La₄CuO₇ (lanthanum copper oxide) (space group C2/m, #12) by PBEsol → DOS near EF (about ±0.4 eV) 0.062 states/eV per atom, isotropic shear modulus μ (Hill approximation) 55.36 GPa, VRH Young's modulus 145.3 GPa, VRH Poisson's ratio 0.312
TaFeTe₂ (tantalum iron telluride) (space group P3m1, #156), isolated sheet, layer count 1 by HSE06+D3(BJ) (remark: doubtful: the cells may be in different spin or electronic states, so their differences needn't come from the stated change) → net magnetic moment μ 0.25 μB per atom
intermetallic CaNb₁₁Au₄ (space group C2, #5), middle dopant pair by HSE06 → DOS near EF (about ±0.4 eV) 0.790 states/eV per atom
intermetallic Sc₃CoCu₂ (space group P4/mmm, #123), Ta_{Sc} (14-fold site), substitution level 1/12 by PBEsol → DOS near EF (about ±0.4 eV) 0.834 states/eV per atom, total magnetization of the cell 0.000 μB, max. atomic spin moment ms 0.000 μB
intermetallic HfTi₃Pd₂(110) (space group P4mm, #99), thickness t = 8.8 Å by r2SCAN+rVV10 → surface energy per unit area 2.30 J m⁻²
CuInTe2 (space group I-42d), Sb substituting for In, 1 in 8 by r²SCAN → unit-cell edge length a 6.265 angstrom, c lattice constant 12.50 angstrom, average nearest-neighbor distance at the 4-coordinate dopant site 2.986 angstrom, relative variation of the volume per atom 1.161 %
Mo₃S₃SeTe₂ (space group Cm, #8), isolated sheet, layer count 1 by HSE12s (remark: doubtful) → electron effective mass 0.66 mₑ
Y₂PtSi (yttrium platinum silicide) (space group Amm2, #38), (010) surface plane, thickness t = 5.9 Å by rev-vdW-DF2 (remark: doubtful: it includes the strain energy of another functional's geometry) → surface energy per unit area 1.59 J m⁻²
Sc₃Te₄ (scandium telluride) (space group C2/m, #12), (110) surface plane, thickness t = 11.6 Å by LDA → work function Φ 4.37 eV
Ni3Fe (space group P4/nmm), (100) surface, 4.9 Å film by r2SCAN+rVV10 (remark: doubtful: it includes the strain energy of another functional's geometry) → surface energy per unit area 2.86 J m⁻²
intermetallic Ti₂NbIn(110) (space group P4/mmm, #123), thickness t = 4.7 Å by r2SCAN+SOC → DOS near EF (about ±0.2 eV) 1.365 states/eV per atom
tetragonal AlPt₃ (space group P4/mbm, #127), Nb_{Pt} (site 3 of 3), substitution level 1/24 by HSE06 → ΔE_sub -1.04 eV